Calculated properties

Crystal & Symmetry & Case & Method & Remark & Result \\
\hline
alpha-aluminium oxide & - & Y_Al-C_O associate, charge -1, spin 1/2, about C1 symmetry, nucleus: Al with 5 O at 1.85 to 2.04 Å and 1 C at 1.91 Å, 1.91 Å from the atom with the most spin & HSE06 hybrid DFT & - & ²⁷Al C_Q -14.5 MHz; EFG asymmetry (V_xx − V_yy)/V_zz 0.35; net unpaired spin inside the atomic Voronoi polyhedron 0.011 electrons; N_s↑ − N_s↓ in the atom's PAW sphere -0.004 electrons; spin-up minus spin-down p occupation in the atom's PAW sphere -0.001 electrons; atomic d spin population ρ_d (PAW sphere) 0.005 electrons \\
wurtzite aluminium nitride & P63mc, #186 & Si_Al-O_N associate, charge -1, spin 1/2, about Cs symmetry, nucleus: Al with 4 N at 1.86 to 1.89 Å, 3.04 Å from the atom with the most spin, mean of 2 alike & DD-PBE0 on HSE06 geometries & - & ²⁷Al C_Q 2.19 MHz; net unpaired spin inside the atomic Voronoi polyhedron 0.005 electrons \\
HfZrO4 & Pc & Al on Hf's site next to Al on Hf's site, polar orthorhombic phase, Hf and Zr in alternate (001) planes, charge -1, spin 1/2, about C1 symmetry, nucleus: Al with 6 O at 1.86 to 2.03 Å, part of the defect, 1.86 Å from the atom with the most spin & PBEsol on HSE06 geometries & this charge is never the stable one & ²⁷Al C_Q -6.33 MHz; net unpaired spin inside the atomic Voronoi polyhedron -0.006 electrons \\